At the LDA on r2SCAN+rVV10 geometries level, a polar o-phase (Pca21) ZrO2 (100) film with 12 layers of metal ions and vacuum on both sides (polar axis c, bare) (remark: not checked against measurements) shows a γ_surf (mean of both faces) of 1.74 J m-2, an excess energy over the monoclinic bulk crystal (space group P21/c) of 273.0 meV per cation, an E(parent bulk) − E(monoclinic P21/c bulk) of 40.1 meV per cation and a size of the vacuum-level shift from one face to the other of 0.00 eV.

According to r2SCAN+rVV10//rev-vdW-DF2, the (011) surface of ZrSi2 (Cmcm) (outer planes as cut: Si/Si/Zr/Si2 at depths of 0.0/0.4/0.6/1.1 Å, axes: 3.7 × 14.8 × 3.7 Å) (remark: not checked against measurements; the surface reconstructs far from this termination) has a γ_surf (at mid-range chemical potentials) of 1.88 J m-2.

According to rev-vdW-DF2, the (112) face of tungsten disilicide (I4/mmm) (outer planes as cut: W/Si/Si/W at depths of 0.0/0.7/1.3/2.0 Å, axes: 3.2 × 3.2 × 7.9 Å) (remark: not checked against measurements) has a γ_surf (at mid-range chemical potentials) of 3.50 J m-2, a γ_surf (Si-poor limit) of 3.33 J m-2 and a γ_surf (Si-rich limit) of 3.67 J m-2.

At the LDA on r2SCAN+rVV10 geometries level, an unsupported (-101) nanosheet comprising 8 cationic layers of m-Hf0.5Zr0.5O2 (P21/c) (Hf and Zr in alternate planes, with 1 × (O replaced by 2 Cl) on each face per 35 Å² cell) (remark: not checked against measurements) shows a γ_surf (mean of both faces, relative to the crystal and free HCl and H2O at 0 K) of 0.63 J m-2, an E − E_ref (ref.: bulk monoclinic P21/c with isolated HCl and H2O at 0 K) of 171.7 meV per cation, a total-energy change per oxygen atom of the bare film replaced by 2 Cl, with uptake of HCl and release of H2O (exothermic if negative) of -2.077 eV and a size of the vacuum-level shift from one face to the other of 0.00 eV.

According to r2SCAN+rVV10//rev-vdW-DF2, the (010) face of scandium monosilicide (Cmcm) (outer planes as cut: Sc/Sc/Si/Si at depths of 0.0/2.2/2.8/4.4 Å, axes: 4.0 × 9.9 × 3.7 Å) (remark: not checked against measurements) has a γ_surf (at mid-range chemical potentials) of 2.97 J m-2.

According to PBEsol on r2SCAN+rVV10 geometries, a free-standing (110) film of 10 cation layers cut from zinc blende (F-43m) AlN (indexed on a 4.4 × 4.4 × 4.4 Å cell, 2×2 cell, with 3 H2O taken up on each face per 54 Å² cell) (remark: the same calculation in r2SCAN+rVV10 missed its lab check) has a γ_surf (mean of both faces, relative to the crystal and free H2O at 0 K) of -0.41 J m-2 and a binding energy per adsorbed H2O relative to the pristine film (negative for favorable binding) of -3.211 eV.

At the GGA-PBEsol level, the (7 -1 1) surface plane of iridium (Fm-3m) (unreconstructed, vicinal to (100)) (remark: not checked against measurements) shows a γ_surf of 3.37 J m-2.

According to r2SCAN on r2SCAN+rVV10 geometries, a free-standing wurtzite (P6_3mc) GaN(0001) slab with 4 cation layers (2×2 cell, with 1 × (N³⁻ added on the positive face and N³⁻ taken off on the negative face) per 35 Å² cell) (remark: not checked against measurements; unsure, as the film's gap is nearly or fully closed in r2SCAN+rVV10) has a γ_surf (mean of both faces) of 2.79 J m-2, an E_rel (ref. bulk WZ, P63mc) of 764.5 meV per cation and a vacuum level offset ΔE_vac (positive polar face minus negative polar face) of -0.76 eV.

At the r2SCAN+rVV10 level, an unsupported (110) nanosheet comprising 8 cationic layers of m-HfO2 (P21/c) (with 3 HF taken up on each face per 38 Å² cell) (remark: not checked against measurements) shows a γ_surf (mean of both faces, relative to the crystal and free HF at 0 K) of -0.87 J m-2, a ΔE vs. bulk m-phase (P21/c) and free HF at 0 K of -258.4 meV per cation and a binding energy per adsorbed HF relative to the pristine film (negative for favorable binding) of -2.186 eV.

At the GGA-PBEsol level, the (465) face of metallic rhodium (Fm-3m) (unreconstructed, vicinal to (111)) (remark: not checked against measurements) shows a γ_surf of 2.69 J m-2.

According to one-shot HSE06 on r2SCAN+rVV10 orbitals and geometries, a free-standing (112)-oriented anatase TiO2 film (I41/amd, 3 cation layers thick) (bare) (remark: not checked against measurements) has a γ_surf (mean of both faces) of 0.83 J m-2.

According to one-shot HSE06 on r2SCAN+rVV10 orbitals and geometries, a free-standing (01-11) film of 8 cation layers cut from hexagonal (P-3m1) La2O3 (indexed on a 3.9 × 3.9 × 6.1 Å cell, bare) (remark: not checked against measurements) has a γ_surf (mean of both faces) of 0.67 J m-2 and an energy relative to the bulk hexagonal (P-3m1) phase of 143.7 meV per cation.

At the RPBE on rescaled PBEsol geometries level, the (701) surface of Mo (Im-3m) (unreconstructed, vicinal to (100)) (remark: not checked against measurements) shows a γ_surf of 3.02 J m-2. Experiment gives Mo (Im-3m) a mean surface energy of 1.96 J/m² (at melting point).

According to r2SCAN+rVV10//rev-vdW-DF2, the (110) surface of IrSi (Pnma) (outer planes as cut: Si/Ir2/Si/Si at depths of 0.0/0.5/1.0/1.4 Å, axes: 5.6 × 3.3 × 6.3 Å) (remark: not checked against measurements) has a γ_surf of 2.54 J m-2.

According to HSE06 on r2SCAN+rVV10 geometries, a free-standing (100) film of 2 cation layers cut from body-centred tetragonal (P42/mnm) ZnO (indexed on a 5.5 × 5.5 × 3.3 Å cell, bare) (remark: not checked against measurements) has a γ_surf (mean of both faces) of 0.61 J m-2, an E_rel (ref. bulk WZ, P63mc) of 388.0 meV per cation, an energy of the crystal that it was cut from relative to the bulk wurtzite (P63mc) phase of 48.9 meV per cation and a size of the vacuum-level shift from one face to the other of 0.00 eV.

According to r2SCAN on r2SCAN+rVV10 geometries, a freestanding corundum-type Al2O3 (α phase, R-3c) nanosheet with (01-12) faces and a thickness of 14 cation layers (indexed on a 4.8 × 4.8 × 13.0 Å cell, bare) (remark: not checked against measurements) has a γ_surf (mean of both faces) of 1.95 J m-2, an energy relative to the bulk α (corundum, R-3c) phase of 211.5 meV per cation and a size of the vacuum-level shift from one face to the other of 0.00 eV.

According to GGA-PBEsol, the (3 3 -1) surface plane of nickel monoaluminide (Pm-3m) (unreconstructed, vicinal to (110), second lowest-energy edge termination in PBEsol at midway chemical potentials, whose least coordinated atom is Ni with 7 neighbours, with 0.5 fewer Al atoms per period than the crystal and its terraces would have) (remark: not checked against measurements) has a γ_surf (chemical potentials midway between the pure elements' limits) of 2.17 J m-2.

At the r2SCAN+rVV10//rev-vdW-DF2 level, the (110) surface of CuAl2 (I4/mcm) (outer planes as cut: Al/Al2/Al/Cu2 at depths of 0.0/1.4/2.7/3.5 Å, axes: 6.0 × 6.0 × 4.9 Å) (remark: not checked against measurements; in this method the crystal is unstable against its neighbouring phases) shows a γ_surf (at mid-range chemical potentials) of 1.57 J m-2.

At the r2SCAN+rVV10//rev-vdW-DF2 level, the (101) face of dinickel silicide (Pnma) (outer planes as cut: Ni/Ni/Si/Ni at depths of 0.0/0.1/0.3/0.6 Å, axes: 5.0 × 3.7 × 7.0 Å) (remark: not checked against measurements) shows a γ_surf (at mid-range chemical potentials) of 3.09 J m-2.

According to r2SCAN+rVV10//rev-vdW-DF2, the (0001) face of Ni2Al3 (P-3m1) (outer planes as cut: Al/Ni/Al/Al at depths of 0.0/0.7/1.7/3.2 Å, axes: 4.0 × 4.0 × 4.9 Å) (remark: not checked against measurements) has a γ_surf (at mid-range chemical potentials) of 2.31 J m-2.